Calculated properties

cubic Cs₂SnCl₆ (111) covered by hexagonal Co (0001) by r²SCAN+rVV10 with HSE06 band edges (remark: this method failed a lab check: a barrier's change between two metals on one substrate) -> electron injection barrier 0.270 eV, hole injection barrier 3.65 eV